Computed values

formula; system; functional; Wiberg bond index of the Ga–P bond to the leaving group; IAO partial charge of the central Ga [e]; IAO charge on the leaving P [e]
second transition state in the aqueous oxidation of the Ga-P bond of GaCl2(H2O)-PH2 (a cluster model of GaP) by Br2; "3 further explicit waters, etchant at 1 mol/L, multistep oxidation; at this point: Ga-P breaks"; ωB97M-V/SMD//B3LYP-D4; 0.23; 1.01; 0.33
second transition state (TS2) in the mechanism by which HF cleaves the Ga–P bond of GaCl₂(H₂O)-PH₂ (a cluster representing GaP) in water; "3 further explicit waters, etchant at 1 mol/L, a path on which the metal first binds the new group; at this point: H transfer"; ωB97M-V/SMD//B3LYP-D4; 0.80; 0.89; 0.09
TS1 structure on the aqueous-phase pathway for Ga–P scission of Ga(OH)₂(H₂O)-PH₂ (a molecular model of GaP) by the OH⁻ anion; "6 further explicit waters, etchant at 1 mol/L, hydrolysis; at this point: Ga-P breaks"; ωB97M-V/SMD//B3LYP-D4; 0.15; 1.31; -0.71